crystal & space group & case & theory & remark & γ (relative to bulk and molecular H2) [J m⁻²] \\
\hline
SnSi2 & I-4m2 & (100) surface, 6.1 Å film, hydrogen-capped & PET-OMAD-S (machine-learned potential) & - & 0.219 \\
trigonal Ge3 Si2 Sn1 & P3m1 & (11-20) slab, 8.1 Å layer with hydrogen surface passivation & PET-OMat-S (machine-learned potential) & - & 0.128 \\
hexagonal ordered Sn0.5Ge0.5 & P63mc & (10-10) slab, 11.1 Å layer with hydrogen surface passivation & PET-OMat-S (machine-learned potential) & - & 0.308 \\
wurtzite Si0.5Ge0.5 & P63mc & (10-10) slab, 16.9 Å layer with hydrogen surface passivation & PET-OMat-S (machine-learned potential) & - & 0.145 \\
diamond-cubic Ge & Fd-3m & (111) surface, 6.5 Å film, hydrogen-capped & GGA-PBEsol & - & 0.304 \\
zinc-blende SnC & - & (110) slab, 3.6 Å layer with hydrogen surface passivation & WC & doubtful: it includes the strain energy of another functional's geometry & -0.302 \\
2H-SiC & P63mc & (10-10) surface, 5.3 Å film, hydrogen-capped & rev-vdW-DF2 & doubtful: it includes the strain energy of another functional's geometry & 0.195 \\
orthorhombic ordered Sn0.25Si0.75 & Fmm2 & (010) slab, 19.3 Å layer with hydrogen surface passivation & r²SCAN & - & 0.320 \\